Calculated properties

[DFT (LDA)] monoclinic copper germanium sulfide, (010) face, 5.6 Å thick layer (remark: doubtful: it includes the strain energy of another functional's geometry): surface energy = 0.61 J/m2
[DFT (LDA)] SrNiO2 (#63), (001) face, 7.4 Å thick layer (remark: doubtful: it includes the strain energy of another functional's geometry): surface energy = 1.45 J/m2
[PET-MAD-S 1.6 (machine-learned potential)] PtCuAl3 (#156), (11-20) face, 6.4 Å thick layer: surface energy = 1.42 J/m2
[DFT-PBE] Al2NP (#156), (11-20) face, 6.9 Å thick layer (remark: doubtful: it includes the strain energy of another functional's geometry): surface energy = 0.35 J/m2
[DFT-PBEsol] In3P2As (#44), (010) face, 12.6 Å thick layer: surface energy = 0.68 J/m2
[DFT-PBE] monoclinic GaAlO3, (001) face, 22.4 Å thick layer: surface energy = 1.94 J/m2
[PET-OMAD-S (machine-learned potential)] WIrO4 (Cmmm), (010) surface, 6.7 Å film: surface energy = 1.07 J/m2
[PBE+D3(BJ)] In2AlP3 (#44), (010) face, 18.2 Å thick layer (remark: doubtful: it includes the strain energy of another functional's geometry): surface energy = 0.88 J/m2
[PET-OMat-S (machine-learned potential)] TiP (titanium phosphide) (#194), (11-20) face, 3.5 Å thick layer: surface energy = 1.17 J/m2
[DFT-PBEsol] CoNiCu (Imm2), (100) surface, 6.2 Å film: surface energy = 2.48 J/m2
[DFT-PBEsol] GeSb (Fm-3m), (001) surface, 5.7 Å film: surface energy = 0.27 J/m2
[CHGNet 0.3.0 (machine-learned potential)] hcp aluminum (#194), (10-10) face, 9.8 Å thick layer: surface energy = 0.42 J/m2; vs measured: Al (Fm-3m): mean surface energy 0.98 J/m² (solid-vapor surface)
[PET-OMat-S+D3(BJ) (machine-learned potential)] Te2As2S (#12), (010) face, 3.9 Å thick layer: surface energy = 0.33 J/m2
[optB88-vdW] TiTaC (#156), (11-20) face, 10.7 Å thick layer (remark: doubtful: it includes the strain energy of another functional's geometry): surface energy = 3.17 J/m2
[PBE+D3] GeSiCSn (#160), (11-20) face, 7.5 Å thick layer (remark: doubtful: it includes the strain energy of another functional's geometry): surface energy = 1.22 J/m2
[MACE-MPA-0 (machine-learned potential)] WGeSi (#42), (010) face, 20.9 Å thick layer: surface energy = 1.47 J/m2
[SevenNet-0 (machine-learned potential)] KLaC2O6 (#31), (100) face, 10.2 Å thick layer: surface energy = 0.62 J/m2
[DFT-PBEsol] ZrGeO4 (zirconium germanate) (#65), (100) face, 9.8 Å thick layer: surface energy = 1.01 J/m2
[RPBE+D3] InGaNSb (#156), (11-20) face, 5.8 Å thick layer (remark: doubtful: it includes the strain energy of another functional's geometry): surface energy = 0.47 J/m2
[DFT-PBEsol] PbHfS3 (#62), (010) face, 3.8 Å thick layer (remark: doubtful: it includes the strain energy of another functional's geometry): surface energy = 0.42 J/m2
[SevenNet-0 (machine-learned potential)] WMo2 (#69), (001) face, 13.3 Å thick layer: surface energy = 2.47 J/m2
[DFT-PBEsol] TiTaSi2 (P-6m2), (11-20) surface, 4.4 Å film: surface energy = 2.09 J/m2
[DFT-PBEsol] Ti2IrNiSi2 (#31), (100) face, 5.6 Å thick layer: surface energy = 2.75 J/m2
[DFT (LDA)] LiNbO3-type magnesium metasilicate, (11-20) face, 9.8 Å thick layer (remark: doubtful: it includes the strain energy of another functional's geometry): surface energy = 1.66 J/m2
[PET-OMat-S (machine-learned potential)] HfTaNbC3 (#44), (010) face, 6.7 Å thick layer: surface energy = 1.40 J/m2
[DFT-PBEsol] trigonal lithium niobate, (11-20) face, 7.7 Å thick layer: surface energy = 1.22 J/m2
[PET-MAD-S 1.6 (machine-learned potential)] MnP-type platinum silicide, (010) face, 10.8 Å thick layer: surface energy = 1.60 J/m2
[WC] HgSnCO (#160), (11-20) face, 7.2 Å thick layer (remark: doubtful: it includes the strain energy of another functional's geometry): surface energy = 1.38 J/m2
[PET-OMat-S (machine-learned potential)] GeSiO4 (#4), (001) face, 14.1 Å thick layer: surface energy = 1.40 J/m2
[DFT-PBE] Ga3B2As4Sb (#160), (11-20) face, 3.9 Å thick layer: surface energy = 0.20 J/m2
[DFT (LDA)] GaAlAsSb (#160), (11-20) face, 6.3 Å thick layer: surface energy = 0.77 J/m2
[MACE-MPA-0 (machine-learned potential)] rhombohedral bismuth (#166), (11-20) face, 6.8 Å thick layer: surface energy = 0.37 J/m2; vs measured: Bi (phase not stated): mean surface energy 0.55 J/m² (523 K)